Simulation summary

MACE-MPA-0 (machine-learned potential) predicts that InGa$_2$NAs$_2$ (space group Imm2, no. 44) has a formation energy from the elements of -0.13 eV/atom.

r2SCAN predicts that Ti$_2$ReIr$_2$CoAl$_2$ (space group P-4m2, no. 115) has a formation energy from the elements of -0.83 eV/atom.

r2SCAN gives In$_5$AlP$_3$Sb$_3$ (space group Amm2, no. 38) (lattice parameters set to In$_5$AlAs$_3$Sb$_3$ values) a mean density of states in a window of roughly ±0.4 eV centred on E$_F$ of 0.364 states/eV per atom.

vdW-DF3-opt1 predicts that MgLa$_2$SiSe$_6$ (space group R-3, no. 148) (remark: doubtful: it includes the strain energy of another functional's geometry) has a formation energy from the elements of -1.31 eV/atom.

vdW-DF gives ZrNb$_3$Pt$_8$ (space group Immm, no. 71) (remark: doubtful: it includes the strain energy of another functional's geometry) a formation energy from the elements of -0.77 eV/atom.

WC predicts that MnAl$_2$Ga (space group P6$_3$/mmc, no. 194) (moments aligned ↑↑↓↓) has a magnetic moment of 0.00 μB/atom.

r2SCAN+D3(BJ) predicts that C$_4$H$_{11}$NO$_2$Te (space group Pmn2$_1$, no. 31) has a min. optical phonon freq. at Γ (imag. as negative) of 28.90 cm^-1.

r2SCAN gives Sc6MnZnN2 (space group R32) a magnetic moment of 0.45 μB/atom.

PBEsol predicts that CaMgCo2Si2 (space group P-3m1) has a mean density of states in a window of roughly ±0.2 eV centred on E$_F$ of 0.632 states/eV per atom, a spin polarization near the Fermi level of -10.45 % and a highest spin moment of any atom of 0.245 μ_B.

HSE06 predicts that Cs2Li2RhO4 (space group Immm) (+1% biaxial strain in the (001) plane) has a magnetic moment of 0.11 μB/atom.

vdW-DF-cx predicts that Cs$_2$LiBiCl$_6$ (space group Fm-3m, no. 225) has a G$_H$ of 13.58 GPa, an aggregate Young's modulus Y (VRH) of 34.10 GPa, an elastic modulus C$_{11}$ of 43.97 GPa, an elastic modulus C$_{12}$ of 12.83 GPa and an elastic modulus C$_{44}$ of 12.40 GPa.

HSE06+D3 predicts that carbon diselenide (space group P4$_2$/mnm, no. 136) (external pressure of 1.5 GPa) has a volume of 27.6 A^3/atom.